dissociation of adsorbed N2H4 into NH2NH* and H* on Ru(10-15) bearing 1.2 2,3-dimethyl-1,3-butadiene per nm², 1.69 nm² cell, dmbd: 2,3-dimethylbutadiene
functional: harmonic transition-state theory on RPBE//rev-vdW-DF2
remark: any barrier to entering the layer is left out
log10 of the reaction probability per collision from the gas (300 °C, if the layer doesn't block it): -0.6

the reaction CH3CH2OH* → CH3CHOH* + H* on Ir(111) precovered with 1.9 (MeCp) per nm², 1.61 nm² cell
functional: harmonic transition-state theory on r2SCAN+rVV10//rev-vdW-DF2
remark: the same calculation in rev-vdW-DF2 missed its lab check on clean surfaces' barriers; any barrier to entering the layer is left out
log10 of the reaction probability per collision from the gas (300 °C, if the layer doesn't block it): -1.7